First-principles data

[r2SCAN] La2CoGa6 (Fm-3m, No. 225): G = 43 GPa, Young's modulus of elasticity = 108 GPa
[r2SCAN] suolunite (Ca2Si2O5(OH)2·H2O): G = 44 GPa, Young's modulus of elasticity = 108 GPa
[r2SCAN] Hf6WSb2 (P-62m, No. 189): G = 32 GPa, Young's modulus of elasticity = 89 GPa
[r2SCAN] NaBaHgSb (P4/nmm, No. 129): G = 20 GPa, Young's modulus of elasticity = 48 GPa
[r2SCAN] TeO3 (Fddd): G = 26 GPa, Young's modulus of elasticity = 69 GPa
[r2SCAN+rVV10] magnesium tetraborate (MgB4O7) (Pmn2_1, No. 31): G = 114 GPa, Young's modulus of elasticity = 255 GPa
[r2SCAN] YCoAl4 (Cmcm): G = 67 GPa, Young's modulus of elasticity = 164 GPa
[r2SCAN] V3MnB8 (P6/mmm, No. 191): G = 222 GPa, Young's modulus of elasticity = 516 GPa
[r2SCAN] Pd8Pb (I4/mmm): G = 37 GPa, Young's modulus of elasticity = 104 GPa
[r2SCAN] Y2MgO4 (Fd-3m): G = 67 GPa, Young's modulus of elasticity = 170 GPa
[r2SCAN+rVV10] Tl2HgSnTe4 (I-42m): G = 15 GPa, Young's modulus of elasticity = 37 GPa
[r2SCAN] Ti5WB9 (Cmcm, No. 63): G = 247.4 GPa, Young's modulus of elasticity = 566 GPa
[r2SCAN] Be2PN3 (Cmc2_1, No. 36): G = 195 GPa, Young's modulus of elasticity = 456 GPa
[r2SCAN+U] vanadyl molybdate (VMoO5) (P4/n, No. 85): G = 29.5 GPa, Young's modulus of elasticity = 65 GPa
[r2SCAN+U] cobalt carbonate (CoCO3) (R-3c, No. 167): G = 61 GPa, Young's modulus of elasticity = 160 GPa
[r2SCAN+U] K2CuCl4 (P4_2/mnm, No. 136): G = 5 GPa, Young's modulus of elasticity = 13 GPa
[r2SCAN] SiBCP (R3m): G = 175 GPa, Young's modulus of elasticity = 401 GPa
[r2SCAN] ZnBe3MoN4 (R3m, No. 160): G = 140 GPa, Young's modulus of elasticity = 351 GPa
[r2SCAN] Cr6TcOs (Pm-3, No. 200): G = 108 GPa, Young's modulus of elasticity = 272 GPa
[r2SCAN+U] SrCaCrTiO6 (P4_2/n, No. 86): G = 111 GPa, Young's modulus of elasticity = 280 GPa
[r2SCAN] yttrium borate (YBO3) (Pm-3m, No. 221): G = 144 GPa, Young's modulus of elasticity = 366 GPa
[r2SCAN+rVV10] Nb2VTe4 (P2_1/m, No. 11): G = 34 GPa, Young's modulus of elasticity = 85 GPa
[r2SCAN] Al2AsP (P-4m2, No. 115): G = 48 GPa, Young's modulus of elasticity = 121 GPa
[r2SCAN] MnCoIrSi (F-43m, No. 216): G = 95 GPa, Young's modulus of elasticity = 252 GPa
[r2SCAN+U] Cu5Cr2TiO8 (C2/m, No. 12): G = 43 GPa, Young's modulus of elasticity = 118 GPa
[r2SCAN+rVV10] Cd3ZnTe4 (P-43m, No. 215): G = 16 GPa, Young's modulus of elasticity = 42 GPa
[r2SCAN] CuGaAl2PN5 (P1, No. 1): G = 116 GPa, Young's modulus of elasticity = 292 GPa
[r2SCAN] FeGa4Al (I4/mcm, No. 140): G = 51 GPa, Young's modulus of elasticity = 129 GPa
[r2SCAN] U4Co3Ni (P-4m2, No. 115): G = 118 GPa, Young's modulus of elasticity = 291 GPa
[r2SCAN] Cu2ZnI4 (I-42m, No. 121): G = 12 GPa, Young's modulus of elasticity = 32 GPa
[r2SCAN+rVV10] KAgI2 (P-421m): G = 2.9 GPa, Young's modulus of elasticity = 8.2 GPa
[PBEsol] Cr3Ga (Pm-3n, No. 223): G = 131 GPa, Young's modulus of elasticity = 332 GPa